First-principles data

PBEsol on HSE06 geometries run on SiO2 on polar-face GaN, N dangling bond (backed by three Ga) with S in place of the N (charge 0; 0.4 Å into the GaN from the interface at the N face (000-1) of GaN; nearest its centre are S at 0.0 Å, Ga at 2.2 Å and Ga at 2.2 Å) in a stack (remark: atoms' shifts narrowly missed their lab check; one small model of the interface) finished: initial-state Ga 2p binding-energy shift caused by the defect (mean over 3 atoms 2.2 Å from the defect's centre) = 0.20 eV, initial-state O 1s binding-energy shift caused by the defect (one atom 2.8 Å from the defect's centre) = -0.34 eV, initial-state O 1s binding-energy shift caused by the defect (one atom 3.0 Å from the defect's centre) = -0.08 eV, initial-state O 1s binding-energy shift caused by the defect (one atom 3.1 Å from the defect's centre) = -0.15 eV, initial-state N 1s binding-energy shift caused by the defect (one atom 3.2 Å from the defect's centre, the lower in value of 2 sorts there) = -0.08 eV, initial-state N 1s binding-energy shift caused by the defect (one atom 3.2 Å from the defect's centre, the higher in value of 2 sorts there) = 0.01 eV